SrCo₄O₈ [C2/m] (for T = 300 K) was studied in r2SCAN+U, where its median mean free path of heat-carrying phonons equals 27 nm, its median heat-carrier speed equals 4.2 km/s and its thermal-conductivity-weighted median phonon lifetime equals 6.4 ps.
Within r2SCAN+rVV10, BaCaZnP2 [Cmc21] (at 600 K) is found to have a median mean free path of heat-carrying phonons of 18 nm, a median heat-carrier speed of 2.4 km/s and a thermal-conductivity-weighted median phonon lifetime of 6.6 ps.
Within r2SCAN+U, MnV(PO₄)₂F₂ [P1̄] (for T = 600 K) is found to have a median mean free path of heat-carrying phonons of 6.5 nm, a median heat-carrier speed of 3.2 km/s and a thermal-conductivity-weighted median phonon lifetime of 2.1 ps.
Within r2SCAN+U, BiCo₂BP₂O₁₀ [P2₁/m] (for T = 300 K) is found to have a median mean free path of heat-carrying phonons of 39 nm, a median heat-carrier speed of 3.0 km/s and a thermal-conductivity-weighted median phonon lifetime of 13 ps.
Within r2SCAN, SrCa₄O₅ [C2/m] (for T = 600 K) is found to have a median mean free path of heat-carrying phonons of 14 nm, a median heat-carrier speed of 3.9 km/s and a thermal-conductivity-weighted median phonon lifetime of 3.3 ps.
Within r2SCAN, delafossite AgAlO2 [R-3m] (at 600 K) is found to have a median mean free path of heat-carrying phonons of 16 nm, a median heat-carrier speed of 5.2 km/s and a thermal-conductivity-weighted median phonon lifetime of 3.0 ps.
Within r2SCAN, half-Heusler TmNiSb (for T = 300 K) is found to have a median mean free path of heat-carrying phonons of 39 nm, a median heat-carrier speed of 2.3 km/s and a thermal-conductivity-weighted median phonon lifetime of 18 ps.
Within r2SCAN, Bi2PdO4 [P4/ncc] (at 300 K) is found to have a median mean free path of heat-carrying phonons of 58 nm, a median heat-carrier speed of 1.6 km/s and a thermal-conductivity-weighted median phonon lifetime of 30 ps.
YVO₃ [P6₃cm] (for T = 600 K) was studied in r2SCAN+U, where its median mean free path of heat-carrying phonons equals 30 nm, its median heat-carrier speed equals 3.7 km/s and its thermal-conductivity-weighted median phonon lifetime equals 6.4 ps.
Within r2SCAN+rVV10, AuF (gold monofluoride) [Pnma] (for T = 600 K) is found to have a median mean free path of heat-carrying phonons of 10 nm, a median heat-carrier speed of 1.8 km/s and a thermal-conductivity-weighted median phonon lifetime of 4.8 ps.
Cu₆TaNbSe₈ [F4̄3m] (for T = 300 K) was studied in r2SCAN, where its median mean free path of heat-carrying phonons equals 150 nm, its median heat-carrier speed equals 1.9 km/s and its thermal-conductivity-weighted median phonon lifetime equals 74 ps.
Within r2SCAN, BaPdTeO6 [P312] (at 600 K) is found to have a median mean free path of heat-carrying phonons of 10 nm, a median heat-carrier speed of 2.5 km/s and a thermal-conductivity-weighted median phonon lifetime of 5.4 ps.
Mg₃ZnSe₄ [P4̄3m] (for T = 300 K) was studied in r2SCAN+rVV10, where its median mean free path of heat-carrying phonons equals 130 nm, its median heat-carrier speed equals 2.4 km/s and its thermal-conductivity-weighted median phonon lifetime equals 47 ps.
LiHgPS₄ [I4̄] (for T = 300 K) was studied in r2SCAN, where its median mean free path of heat-carrying phonons equals 31 nm, its median heat-carrier speed equals 1.7 km/s and its thermal-conductivity-weighted median phonon lifetime equals 18 ps.
Within r2SCAN, TmPS [Pnma] (at 300 K) is found to have a median mean free path of heat-carrying phonons of 29 nm, a median heat-carrier speed of 2.4 km/s and a thermal-conductivity-weighted median phonon lifetime of 13 ps.
In₃SnO₆ [R3̄] (for T = 300 K) was studied in r2SCAN, where its median mean free path of heat-carrying phonons equals 53 nm, its median heat-carrier speed equals 2.8 km/s and its thermal-conductivity-weighted median phonon lifetime equals 15 ps.